Calculated properties

At the r²SCAN with semicore states level, an O atom (bonded to 2 In and 1 Ga at 1.80 to 2.24 Å) in amorphous indium gallium zinc oxide with an atomic ratio of In:Ga:Zn = 4:2:3 (no defects, quench #3) (remark: such values missed their lab check; a learned potential made the glass) shows an oxygen-17 quadrupolar coupling C_Q of 4.92 MHz.